crystal; symmetry; system; theory; Λ_median of heat-carrying phonons [nm]; median velocity of the phonons responsible for heat conduction [km/s]; median τph (heat carriers) [ps]
monoclinic MnNb₂S₆; C2/m; at a temperature of 300 K; r2SCAN+rVV10; 86; 3.1; 23
CoRu3; P-6m2; at 600 K; r2SCAN; 9.5; 2.2; 4.4